First-principles data

GGA-PBEsol run on GaMnV in No. 107, under uniaxial strain of +1.5% in the [001] direction, other dimensions fixed (remark: without LO-TO splitting) finished: top optical phonon = 343 cm-1
r²SCAN run on HgCu₂SiSe₄ in No. 121 (remark: doubtful: the gap is so narrow that the bands may be inverted) finished: hole mass (harmonic mean over directions) = 0.164 m_e
optB88-vdW run on HfZr2TiN4 in Cmmm finished: volume = 11 Å³/atom
EAM (force field) run on AlMo in No. 51 finished: volume = 18 Å³/atom
r²SCAN run on SrPd4O8 in R-3m finished: lowest optical phonon at the zone centre (negative if imaginary) = -250.5 cm⁻¹
r²SCAN run on zinc-blende beryllia, -1% (110) biaxial strain finished: density = 3.073 g/cm³, mean distance to the nearest neighbour = 1.632 Å, shortest distance from O to its first shell of neighbours = 1.632 Å, longest distance from O to its first shell of neighbours = 1.643 Å, strain normal to the (110) plane = 0.400 %; vs measured: unstrained BeO (α, P63mc): density = 3.01 g/cm³
r²SCAN run on PTO (PbTiO₃) in No. 11 finished: static permittivity = 26; vs measured: PbTiO3 (P4mm): static permittivity = 200 (ceramic, approximate)
HISS run on Be₂Cd₃SSe₄ in No. 160 finished: calculated smallest direct gap = 2.337 eV, hole mass (harmonic mean over directions) = 0.459 m_e